First-principles data

With r²SCAN ΔSCF on HSE06 geometries, we obtain for an O atom (bonded to 2 Zn at 1.97 to 2.04 Å, 1 Hf at 2.09 Å and 1 In at 2.17 Å; 2.1 Å from the defect's centre; 1.2 Å into the amorphous In3GaZn2O8 from the interface) at an O vacancy with added NH (charge +6; 0.7 Å into the amorphous In3GaZn2O8 from the interface) in a stack of a-HfO2-coated a-In3GaZn2O8 (remark: atoms' shifts narrowly missed their lab check; one small model of the interface; includes a wider rearrangement of the stack; atoms move off their sites; the passivant doesn't stay bonded at the defect; a lower structure may be missing) an O 1s CLS vs. mean BE inside defect-free a-In3GaZn2O8 of 0.39 eV.
Calculations on a single V atom adsorbed on Cu(110) with r²SCAN+rVV10 (remark: this method missed its lab check on metal adatoms; one such structure, met by chance) yield an adsorption energy from the free atom, once it has entered or rearranged the surface of -3.705 eV.
With RPBE//r²SCAN+rVV10, we obtain for the removal of one surface atom as NH3(g) on GaN(10-10) terminated with one F per top Ga and one H per top N, after adsorption of 2.0 HF per nm² (cell area 0.99 nm²) (remark: not checked against measurements; an upper bound) a lowest removal energy found among the sites, with any ligands supplied by the surface of 1.93 eV.
With rev-vdW-DF2//r²SCAN+rVV10, we obtain for ZnEt2 adsorbed on AlN(0001), with three F for every four top Al atoms (coverage 1.00 per nm², reacted: split into ZnC2H5 (on F) and C2H5 (on Al), 1 Zn-C bond opened) (remark: not checked against measurements; the slab has an unscreened polarization field; other products may be lower) a ΔE_ads, reactive, from the gas phase (exothermic < 0) of -2.58 eV.